Calculated properties

r2SCAN run on Zr3Pd4Bi4 (space group #121) (remark: signs depend on the cell's orientation) finished: piezoelectric stress coefficient (e14) = -0.01 C/m², piezoelectric stress coefficient (e36) = -0.02 C/m²
r2SCAN run on AgAlO2 (space group Pna21) (remark: signs depend on the cell's orientation) finished: piezoelectric stress coefficient (e15) = -0.06 C/m², piezoelectric stress coefficient (e24) = -0.42 C/m², piezoelectric stress coefficient (e31) = -0.30 C/m², piezoelectric stress coefficient (e32) = -0.30 C/m², piezoelectric stress coefficient (e33) = 0.58 C/m²
r2SCAN run on Ba3Lu4O9 (space group #146) (remark: signs depend on the cell's orientation) finished: piezoelectric stress coefficient (e11) = -0.26 C/m², piezoelectric stress coefficient (e14) = 0.11 C/m², piezoelectric stress coefficient (e15) = 0.04 C/m², piezoelectric stress coefficient (e22) = 0.00 C/m², piezoelectric stress coefficient (e31) = 0.20 C/m², piezoelectric stress coefficient (e33) = 0.57 C/m²
r2SCAN run on tetragonal perovskite TiSnO3 (space group P4mm) (remark: signs depend on the cell's orientation) finished: piezoelectric stress coefficient (e15) = -4.65 C/m², piezoelectric stress coefficient (e31) = -1.16 C/m², piezoelectric stress coefficient (e33) = -1.68 C/m²
r2SCAN run on Ag3SF (space group #146) (remark: signs depend on the cell's orientation) finished: piezoelectric stress coefficient (e11) = -0.31 C/m², piezoelectric stress coefficient (e14) = 0.14 C/m², piezoelectric stress coefficient (e15) = -0.30 C/m², piezoelectric stress coefficient (e22) = 0.02 C/m², piezoelectric stress coefficient (e31) = -1.20 C/m², piezoelectric stress coefficient (e33) = -0.26 C/m²
r2SCAN run on Al2O3 (space group Pna21) (remark: signs depend on the cell's orientation) finished: piezoelectric stress coefficient (e15) = 0.37 C/m², piezoelectric stress coefficient (e24) = 0.07 C/m², piezoelectric stress coefficient (e31) = -0.01 C/m², piezoelectric stress coefficient (e32) = -0.35 C/m², piezoelectric stress coefficient (e33) = 0.96 C/m²
r2SCAN run on thallous nitrite (TlNO2) (space group #152) (remark: signs depend on the cell's orientation) finished: piezoelectric stress coefficient (e11) = -0.14 C/m², piezoelectric stress coefficient (e14) = 0.06 C/m²
r²SCAN+U and HSE06 run on BaFe2F8 (space group #5) (remark: signs depend on the cell's orientation) finished: piezoelectric stress coefficient (e34) = -0.28 C/m², piezoelectric stress coefficient (e36) = -0.05 C/m²
r²SCAN+rVV10 and r²SCAN run on ordered MgTe0.2Se0.8 (space group #156) (remark: signs depend on the cell's orientation) finished: piezoelectric stress coefficient (e15) = 0.15 C/m², piezoelectric stress coefficient (e22) = -0.03 C/m², piezoelectric stress coefficient (e31) = 0.18 C/m², piezoelectric stress coefficient (e33) = -0.47 C/m²
r²SCAN+rVV10 and r²SCAN run on SrHgGeSe4 (space group Ama2) (remark: signs depend on the cell's orientation) finished: piezoelectric stress coefficient (e15) = -0.10 C/m², piezoelectric stress coefficient (e24) = -0.11 C/m², piezoelectric stress coefficient (e31) = -0.14 C/m², piezoelectric stress coefficient (e32) = -0.19 C/m², piezoelectric stress coefficient (e33) = -0.11 C/m²
r2SCAN run on K3La(AsO4)2 (space group #4) (remark: signs depend on the cell's orientation) finished: piezoelectric stress coefficient (e14) = 0.03 C/m², piezoelectric stress coefficient (e16) = -0.04 C/m², piezoelectric stress coefficient (e21) = -0.07 C/m², piezoelectric stress coefficient (e22) = 0.40 C/m², piezoelectric stress coefficient (e23) = -0.01 C/m², piezoelectric stress coefficient (e25) = 0.11 C/m²
r2SCAN run on ordered ZnSe0.8S0.2 (space group #160) (remark: signs depend on the cell's orientation) finished: piezoelectric stress coefficient (e15) = 0.01 C/m², piezoelectric stress coefficient (e22) = 0.01 C/m², piezoelectric stress coefficient (e31) = 0.01 C/m², piezoelectric stress coefficient (e33) = -0.04 C/m²
r2SCAN run on CaAl2SiO6 (space group C2) (remark: signs depend on the cell's orientation) finished: piezoelectric stress coefficient (e34) = -0.06 C/m², piezoelectric stress coefficient (e36) = 0.00 C/m²
r²SCAN+rVV10 and r²SCAN run on CuAlP2S6 (space group #146) (remark: signs depend on the cell's orientation) finished: piezoelectric stress coefficient (e11) = 0.17 C/m², piezoelectric stress coefficient (e14) = -0.01 C/m², piezoelectric stress coefficient (e15) = 0.06 C/m², piezoelectric stress coefficient (e22) = -0.08 C/m², piezoelectric stress coefficient (e31) = -0.06 C/m², piezoelectric stress coefficient (e33) = 0.10 C/m²
r²SCAN+U run on CoAl3O6 (space group #146) (remark: signs depend on the cell's orientation) finished: piezoelectric stress coefficient (e11) = -0.10 C/m², piezoelectric stress coefficient (e14) = -0.01 C/m², piezoelectric stress coefficient (e15) = 0.22 C/m², piezoelectric stress coefficient (e22) = 0.11 C/m², piezoelectric stress coefficient (e31) = 0.25 C/m², piezoelectric stress coefficient (e33) = -0.06 C/m²
r²SCAN+rVV10 and r²SCAN run on TiP2Se6 (space group #146) (remark: signs depend on the cell's orientation) finished: piezoelectric stress coefficient (e11) = 0.01 C/m², piezoelectric stress coefficient (e14) = 0.03 C/m², piezoelectric stress coefficient (e15) = 0.03 C/m², piezoelectric stress coefficient (e22) = 0.07 C/m², piezoelectric stress coefficient (e31) = 0.00 C/m², piezoelectric stress coefficient (e33) = -0.01 C/m²
r2SCAN run on VRhSn (space group #216) (remark: signs depend on the cell's orientation) finished: piezoelectric stress coefficient (e14) = -1.66 C/m²
r²SCAN+U and HSE06 run on cobalt nickel pyrophosphate (NiCoP2O7) (space group #5) (remark: signs depend on the cell's orientation) finished: piezoelectric stress coefficient (e34) = -0.24 C/m², piezoelectric stress coefficient (e36) = -0.50 C/m²
r2SCAN run on Lu3Y13O24 (space group #1) (remark: signs depend on the cell's orientation) finished: piezoelectric stress coefficient (e31) = 0.01 C/m², piezoelectric stress coefficient (e32) = 0.01 C/m², piezoelectric stress coefficient (e33) = 0.02 C/m², piezoelectric stress coefficient (e34) = 0.00 C/m², piezoelectric stress coefficient (e35) = 0.00 C/m², piezoelectric stress coefficient (e36) = 0.01 C/m²
r2SCAN run on TlSrVO4 (space group P212121) (remark: signs depend on the cell's orientation) finished: piezoelectric stress coefficient (e14) = 0.07 C/m², piezoelectric stress coefficient (e25) = 0.02 C/m², piezoelectric stress coefficient (e36) = 0.16 C/m²
r²SCAN+U and HSE06 run on MgTi2VO6 (space group R3) (remark: signs depend on the cell's orientation) finished: piezoelectric stress coefficient (e11) = 0.39 C/m², piezoelectric stress coefficient (e14) = 0.11 C/m², piezoelectric stress coefficient (e15) = 2.36 C/m², piezoelectric stress coefficient (e22) = 0.68 C/m², piezoelectric stress coefficient (e31) = 0.92 C/m², piezoelectric stress coefficient (e33) = 1.81 C/m²
r2SCAN run on CdBeSe2 (space group #8) (remark: signs depend on the cell's orientation) finished: piezoelectric stress coefficient (e11) = 0.16 C/m², piezoelectric stress coefficient (e12) = 0.02 C/m², piezoelectric stress coefficient (e13) = -0.05 C/m², piezoelectric stress coefficient (e15) = 0.04 C/m², piezoelectric stress coefficient (e24) = -0.03 C/m², piezoelectric stress coefficient (e26) = 0.02 C/m²
r²SCAN+U and HSE06 run on NiAlW2O8 (space group P1) (remark: signs depend on the cell's orientation) finished: piezoelectric stress coefficient (e31) = 0.21 C/m², piezoelectric stress coefficient (e32) = 0.32 C/m², piezoelectric stress coefficient (e33) = 0.17 C/m², piezoelectric stress coefficient (e34) = -0.74 C/m², piezoelectric stress coefficient (e35) = 0.07 C/m², piezoelectric stress coefficient (e36) = -0.05 C/m²
r2SCAN run on Ca4SmO(BO3)3 (space group Cm) (remark: signs depend on the cell's orientation) finished: piezoelectric stress coefficient (e31) = 0.42 C/m², piezoelectric stress coefficient (e32) = 0.51 C/m², piezoelectric stress coefficient (e33) = -0.15 C/m², piezoelectric stress coefficient (e35) = -0.04 C/m²
r2SCAN run on Sb5O6(PO4) (space group #19) (remark: signs depend on the cell's orientation) finished: piezoelectric stress coefficient (e14) = -0.28 C/m², piezoelectric stress coefficient (e25) = 0.08 C/m², piezoelectric stress coefficient (e36) = -0.20 C/m²
r2SCAN run on BGGS (BaGa2GeS6) (space group #1) (remark: signs depend on the cell's orientation) finished: piezoelectric stress coefficient (e31) = 0.10 C/m², piezoelectric stress coefficient (e32) = 0.02 C/m², piezoelectric stress coefficient (e33) = 0.42 C/m², piezoelectric stress coefficient (e34) = 0.23 C/m², piezoelectric stress coefficient (e35) = 0.04 C/m², piezoelectric stress coefficient (e36) = 0.17 C/m²
r²SCAN+U and HSE06 run on brownmillerite-type Sr2MnGaO5 (remark: signs depend on the cell's orientation) finished: piezoelectric stress coefficient (e15) = 0.43 C/m², piezoelectric stress coefficient (e24) = 0.05 C/m², piezoelectric stress coefficient (e31) = 0.38 C/m², piezoelectric stress coefficient (e32) = 0.03 C/m², piezoelectric stress coefficient (e33) = -0.59 C/m²
r2SCAN run on Lu3Y5O12 (space group P1) (remark: signs depend on the cell's orientation) finished: piezoelectric stress coefficient (e21) = 0.02 C/m², piezoelectric stress coefficient (e22) = 0.05 C/m², piezoelectric stress coefficient (e23) = 0.00 C/m², piezoelectric stress coefficient (e24) = -0.01 C/m², piezoelectric stress coefficient (e25) = -0.01 C/m², piezoelectric stress coefficient (e26) = -0.02 C/m²
r2SCAN run on Ca2LaTaO6 (space group #7) (remark: signs depend on the cell's orientation) finished: piezoelectric stress coefficient (e11) = 0.21 C/m², piezoelectric stress coefficient (e12) = -0.58 C/m², piezoelectric stress coefficient (e13) = -0.15 C/m², piezoelectric stress coefficient (e15) = -0.09 C/m², piezoelectric stress coefficient (e24) = -0.15 C/m², piezoelectric stress coefficient (e26) = -0.07 C/m²
r²SCAN+rVV10 and r²SCAN run on Ba2BiInS5 (space group Cmc21) (remark: signs depend on the cell's orientation) finished: piezoelectric stress coefficient (e15) = 0.44 C/m², piezoelectric stress coefficient (e24) = 0.15 C/m², piezoelectric stress coefficient (e31) = 0.05 C/m², piezoelectric stress coefficient (e32) = 0.34 C/m², piezoelectric stress coefficient (e33) = -0.08 C/m²
r²SCAN+rVV10 and r²SCAN run on CAs2O5 (space group #1) (remark: signs depend on the cell's orientation) finished: piezoelectric stress coefficient (e31) = -0.10 C/m², piezoelectric stress coefficient (e32) = -0.03 C/m², piezoelectric stress coefficient (e33) = -0.04 C/m², piezoelectric stress coefficient (e34) = 0.29 C/m², piezoelectric stress coefficient (e35) = -0.34 C/m², piezoelectric stress coefficient (e36) = -0.01 C/m²
r²SCAN+rVV10 and r²SCAN run on WSeS (space group P-6m2) (remark: signs depend on the cell's orientation) finished: piezoelectric stress coefficient (e22) = 0.00 C/m²